Simulation summary

1. an adlayer of SiCl on Co/Si-terminated CoSi2(110), 1.21 nm² cell: rev-vdW-DF2 (remark: not checked against measurements) mean formation energy per adsorbate at 0.8 per nm², referenced to SiH₄(g), HCl(g) and H₂(g) -1.75 eV, mean formation energy per adsorbate at 6.6 per nm², referenced to SiH₄(g), HCl(g) and H₂(g) -1.74 eV, mean formation energy per adsorbate at 7.4 per nm², referenced to SiH₄(g), HCl(g) and H₂(g) -1.72 eV, mean formation energy per adsorbate at 9.9 per nm², referenced to SiH₄(g), HCl(g) and H₂(g) -1.53 eV
2. the gas-phase ion-pair formation e⁻ + GeH(NMe2)2 → GeH(NMe2)⁺ + NMe2⁻ + e⁻: r²SCAN-D4//ωB97X-D3(BJ) (remark: not checked against measurements) thermochemical threshold at 0 K 9.04 eV